First-principles data

compound, symmetry, system, functional, result
C3 Si5, No. 115, pressure: 3 GPa, r²SCAN, average volume per atom 11.8 Å3/atom
UFeAs2 (uranium iron arsenide), No. 129, -, PBEsol, cell length a 3.929 Å; lattice parameter c 8.596 Å; mass density 11.10 g cm⁻³; mean nearest-neighbour distance 2.605 Å; shortest As nearest-neighbour distance 2.387 Å; longest As–neighbour distance in the first coordination sphere 2.958 Å